Simulation summary

gaseous MgClBr, name: bromochloromagnesium by ωB97M-V//ωB97X-D3(BJ) → Br 4p contribution to the orbital from which the electron is removed in vertical ionisation 97 %, √⟨r²⟩ of the orbital emptied upon vertical ionization 1.4 Å
gaseous TeBr3, name: tellurium tribromide by ωB97M-V//ωB97X-D3(BJ) → Br 4p contribution to the orbital from which the electron is removed in vertical ionisation 49 %, Te 5p contribution to the orbital from which the electron is removed in vertical ionisation 47 %, √⟨r²⟩ of the orbital emptied upon vertical ionization 2.3 Å
gaseous BMeBr2, name: dibromo(methyl)borane by ωB97M-V//ωB97X-D3(BJ) → Br 4p contribution to the orbital from which the electron is removed in vertical ionisation 99 %, √⟨r²⟩ of the orbital emptied upon vertical ionization 2.1 Å
gaseous InBr3(NHMe2), name: tribromo(dimethylamine)indium by ωB97M-V//ωB97X-D3(BJ) → Br 4p contribution to the orbital from which the electron is removed in vertical ionisation 99 %, √⟨r²⟩ of the orbital emptied upon vertical ionization 1.9 Å
gaseous CrBr4, name: chromium tetrabromide by ωB97M-V//ωB97X-D3(BJ) (remark: spin-contaminated) → Br 4p contribution to the orbital from which the electron is removed in vertical ionisation 51 %, Cr 3d contribution to the orbital from which the electron is removed in vertical ionisation 46 %, √⟨r²⟩ of the orbital emptied upon vertical ionization 1.8 Å
gaseous GaBr3(thf), name: tribromo(tetrahydrofuran)gallium by ωB97M-V//ωB97X-D3(BJ) → Br 4p contribution to the orbital from which the electron is removed in vertical ionisation 100 %, √⟨r²⟩ of the orbital emptied upon vertical ionization 2.4 Å
gaseous HfCl2Br2, name: dibromodichlorohafnium by ωB97M-V//ωB97X-D3(BJ) → Br 4p contribution to the orbital from which the electron is removed in vertical ionisation 93 %, Cl 3p contribution to the orbital from which the electron is removed in vertical ionisation 6 %, √⟨r²⟩ of the orbital emptied upon vertical ionization 2.4 Å
gaseous NClBr2, name: dibromochloroamine by ωB97M-V//ωB97X-D3(BJ) → Br 4p contribution to the orbital from which the electron is removed in vertical ionisation 42 %, N 2p contribution to the orbital from which the electron is removed in vertical ionisation 34 %, Cl 3p contribution to the orbital from which the electron is removed in vertical ionisation 16 %, N 2s contribution to the orbital from which the electron is removed in vertical ionisation 7 %, √⟨r²⟩ of the orbital emptied upon vertical ionization 1.8 Å
gaseous BOBr, name: bromooxoboron by ωB97M-V//ωB97X-D3(BJ) → Br 4p contribution to the orbital from which the electron is removed in vertical ionisation 58 %, O 2p contribution to the orbital from which the electron is removed in vertical ionisation 40 %, √⟨r²⟩ of the orbital emptied upon vertical ionization 1.8 Å
gaseous SnBr2I, name: dibromoiodotin by ωB97M-V//ωB97X-D3(BJ) → Br 4p contribution to the orbital from which the electron is removed in vertical ionisation 29 %, Sn 5p contribution to the orbital from which the electron is removed in vertical ionisation 24 %, Sn 5s contribution to the orbital from which the electron is removed in vertical ionisation 23 %, I 5p contribution to the orbital from which the electron is removed in vertical ionisation 21 %, √⟨r²⟩ of the orbital emptied upon vertical ionization 2.4 Å
gaseous BCl2Br, name: bromodichloroborane by ωB97M-V//ωB97X-D3(BJ) → Br 4p contribution to the orbital from which the electron is removed in vertical ionisation 77 %, Cl 3p contribution to the orbital from which the electron is removed in vertical ionisation 23 %, √⟨r²⟩ of the orbital emptied upon vertical ionization 1.8 Å
gaseous CoCl2Br, name: bromodichlorocobalt by ωB97M-V//ωB97X-D3(BJ) → Br 4p contribution to the orbital from which the electron is removed in vertical ionisation 60 %, Cl 3p contribution to the orbital from which the electron is removed in vertical ionisation 38 %, √⟨r²⟩ of the orbital emptied upon vertical ionization 2.2 Å